Crystal & Symmetry & Functional & Energy of mixing ΔE_mix (reference states: CdTe and HgTe, both in space group F4̄3m) [meV per atom] \\
\hline
Hg₃CdTe₄ & P4̄3m, #215 & DFT (r2SCAN) & 4.176 \\
CdHgTe2 & P-4m2 & DFT-PBEsol & 4.623 \\
HgCd₃Te₄ & P4̄3m, #215 & DFT-PBE & 3.420 \\